First-principles data

r2SCAN+rVV10 run on one strontium adatom on free-standing graphene bearing a Stone-Wales defect, relaxed adsorption geometry finished: electrons lost by Sr according to Bader charge analysis = 1.48 e, Hirshfeld moment on Sr = 0.00 μ_B, total magnetization = 0 μ_B, minimum Sr–C separation = 2.49 Å
r2SCAN+rVV10 run on single Sr atom adsorbed on unsupported monolayer h-BN with an O-substituted B vacancy (3 rim sites occupied by O), relaxed adsorption geometry finished: electrons lost by Sr according to Bader charge analysis = 0.34 e, Hirshfeld moment on Sr = 0.00 μ_B, total magnetization = 0 μ_B, minimum Sr–O separation = 2.70 Å